Task: estimate the r2SCAN result for a Zn atom (bonded to 4 O; 3.54 Å from the defect) at interstitial H (charge +1; as a hydroxyl; nearest metals Zn at 2.6 Å, Ga at 2.6 Å, Zn at 2.7 Å, In at 2.8 Å and In at 3.2 Å) in amorphous InGaZnO4 generated with a cooling rate of 3 K/ps (remark: such values missed their lab check; a learned potential made the glass; includes a lasting rearrangement of the glass).
Answer: C_Q(⁶⁷Zn) -13.1 MHz and η (EFG) 0.16

Q: What does r2SCAN+rVV10 give for SiH(NMe2)3 adsorbed on α-cristobalite SiO2(101) with 4.9 Si-CH3 per nm² (associative (non-dissociative) adsorption at 0.61 nm⁻²)?
A: The deformation energy of the surface is 0.02 eV, the E(adsorbate in adsorbed geometry) − E(relaxed free adsorbate) is 0.01 eV, the interaction energy of the strained adsorbate and surface in the distortion/interaction analysis is -0.63 eV and the non-local dispersion part of the adsorption energy is -0.44 eV.